scalar-relativistic Hartree-Fock predicts that an isolated system of one neutral sodium atom and one neutral manganese atom (different orbitals for different spins, lowest state found) (remark: unlike r2SCAN's) has a net number of unpaired spins (1.8 Å apart) of 6, a net number of unpaired spins (2 Å apart) of 6, a net number of unpaired spins (2.2 Å apart) of 6 and a net number of unpaired spins (2.4 Å apart) of 6.
PBEsol on r2SCAN+rVV10 geometries predicts that a substrate-free HfO2 film with a thickness of 6 cation layers, cut parallel to the (001) plane of the polar Pca21 crystal (bulk polarization along c, 1×2 supercell (52 Å²) containing 1 Ba in place of Hf in the central layers and 1 O vacancy, with 2 OH⁻ bound to the positive termination and as many H⁺ to the negative) (remark: not checked against measurements; the doped film is only metastable; includes a lasting rearrangement of the host) has a solution energy (taking up rock-salt BaO and giving off monoclinic HfO2) of 0.407 eV per Ba.
optB88-vdW//rev-vdW-DF2 predicts that the H adatom on Cp-covered Mo(110) (2.3 Cp nm⁻²) (supercell area of 1.75 nm²) (remark: the same calculation in rev-vdW-DF2 missed its lab check on clean surfaces) has a formation energy (against H2(g)) of -0.66 eV.
transition-state theory on r2SCAN+rVV10 gives the reaction [C4H9O3P]H* + RuO4 → [C4H9O3P]ORuO2(OH)* at a full inhibitor layer of butylphosphonic acid (bound by BuPO3H2 → PC4H10O3* + ½ H2; 5.4 per nm²) on clean Cu(111) (1.48 nm² supercell, gas pressure 10 Pa) (remark: not checked against measurements; with estimated vibrations) a log10 of the reverse rate constant in s⁻¹ (250 °C) of -7.5 and a log10 of the reaction probability per collision (250 °C) of -9.0.
rev-vdW-DF2 gives an adlayer of AlF on W(110) (1.14 nm² cell) (remark: not checked against measurements; lies above a mixture of thinner and denser layers in rev-vdW-DF2) a mean adsorption energy per adsorbate (negative if bound) (3.5 per nm²) of -3.00 eV and a mean adsorption energy per adsorbate (negative if bound) (5.3 per nm²) of -2.96 eV.
r2SCAN+rVV10 predicts that tetragonal (P42/nmc) ZrO2:Nb,N with Nb at a cation-site fraction of 12.5% and N at an anion-site fraction of 6.25% (cell and ions relaxed to zero stress, single Zr28Nb4O60N4 SQS cell) has a volume per cation site of 33.64 Å³.
rev-vdW-DF2 gives SiClN(CH3)2 adsorbed at the Ru/Si-terminated (110) face of CsCl-type RuSi (remark: this method missed its lab check) a formation energy (against CH4(g), NH3(g), SiH4(g), HCl(g) and H2(g)) of -0.99 eV.
PBEsol predicts that orthorhombic RuB2 (r2SCAN-optimized geometry with lattice parameters a < c < b) has a product ρλ of resistivity and mean free path (constant mean free path, along a) of 24.6 ×10⁻¹⁶ Ω m², a product ρλ of resistivity and mean free path (constant mean free path, along b) of 13.7 ×10⁻¹⁶ Ω m², a product ρλ of resistivity and mean free path (constant mean free path, along c) of 23.0 ×10⁻¹⁶ Ω m² and a product ρλ of resistivity and mean free path (constant mean free path, from the conductivity's mean over directions) of 19.1 ×10⁻¹⁶ Ω m².